Computed values

At the r²SCAN level, LaRuIrGe2 (I-4m2) shows a modulus of the ruthenium nuclear quadrupole coupling e²Qq/h of 6.81 MHz, a highest nuclear quadrupole resonance frequency of ruthenium of 2.04 MHz, a main component V_zz of the EFG tensor at Ir of 6.78 ×10²¹ V/m², a η_Q(Ir) of 0.00, a modulus of the iridium nuclear quadrupole coupling e²Qq/h of 134 MHz and a highest nuclear quadrupole resonance frequency of iridium of 66.9 MHz. At the r²SCAN level, IrLaAs₂ (Cmcm, orthorhombic) shows a modulus of the iridium nuclear quadrupole coupling e²Qq/h of 225 MHz and a highest nuclear quadrupole resonance frequency of iridium of 121 MHz. At the r²SCAN level, Ga₅Au₂Ca (Immm, orthorhombic) shows a modulus of the gold nuclear quadrupole coupling e²Qq/h of 133 MHz and a highest nuclear quadrupole resonance frequency of gold of 71.0 MHz. At the r2SCAN+rVV10 level, OsRb₂Cl₅F (I4mm, tetragonal) shows a modulus of the osmium nuclear quadrupole coupling e²Qq/h of 578 MHz and a highest nuclear quadrupole resonance frequency of osmium of 289 MHz. According to r²SCAN, KHgS₃C₃N₃ (P2₁/m, monoclinic) has a modulus of the mercury nuclear quadrupole coupling e²Qq/h of 338 MHz and a highest nuclear quadrupole resonance frequency of mercury of 170 MHz. According to r²SCAN, TiIrPdAl (I-4m2) has a modulus of the iridium nuclear quadrupole coupling e²Qq/h of 215 MHz, a highest nuclear quadrupole resonance frequency of iridium of 108 MHz, a main component V_zz of the EFG tensor at Pd of -0.98 ×10²¹ V/m², a modulus of the palladium nuclear quadrupole coupling e²Qq/h of 15.6 MHz and a highest nuclear quadrupole resonance frequency of palladium of 4.67 MHz. According to r²SCAN, OsScB₂ (Pnma, orthorhombic) has a modulus of the osmium nuclear quadrupole coupling e²Qq/h of 357 MHz, a highest nuclear quadrupole resonance frequency of osmium of 186 MHz and a η_Q(B) of 0.71. According to r²SCAN, Al₄IrNiY₂ (Amm2, orthorhombic) has a modulus of the iridium nuclear quadrupole coupling e²Qq/h of 37.1 MHz and a highest nuclear quadrupole resonance frequency of iridium of 20.4 MHz. At the r²SCAN level, LaHg2 (P6/mmm) shows a modulus of the mercury nuclear quadrupole coupling e²Qq/h of 289 MHz and a highest nuclear quadrupole resonance frequency of mercury of 145 MHz. At the r²SCAN level, Cu2HgGeSe2S2 (C2) shows a modulus of the mercury nuclear quadrupole coupling e²Qq/h of 92.5 MHz and a highest nuclear quadrupole resonance frequency of mercury of 46.3 MHz. According to r²SCAN, HgBa₂F₆ (Immm, orthorhombic) has a modulus of the mercury nuclear quadrupole coupling e²Qq/h of 42.7 MHz and a highest nuclear quadrupole resonance frequency of mercury of 21.8 MHz. At the r²SCAN level, Al₃Ir₂La₂ (C2/m, monoclinic) shows a modulus of the iridium nuclear quadrupole coupling e²Qq/h of 493 MHz and a highest nuclear quadrupole resonance frequency of iridium of 253 MHz. According to r2SCAN+rVV10, AuRbI₆ (P1̄, triclinic) has a modulus of the gold nuclear quadrupole coupling e²Qq/h of 173 MHz and a highest nuclear quadrupole resonance frequency of gold of 91.2 MHz. At the r²SCAN level, IrLaGe₃ (I4mm, tetragonal) shows a modulus of the iridium nuclear quadrupole coupling e²Qq/h of 215 MHz and a highest nuclear quadrupole resonance frequency of iridium of 108 MHz. At the r²SCAN level, LaIrPF (P4/nmm) shows a modulus of the iridium nuclear quadrupole coupling e²Qq/h of 205 MHz and a highest nuclear quadrupole resonance frequency of iridium of 102 MHz. According to r²SCAN, IrCaGe (P2₁/c, monoclinic) has a modulus of the iridium nuclear quadrupole coupling e²Qq/h of 354 MHz and a highest nuclear quadrupole resonance frequency of iridium of 198 MHz.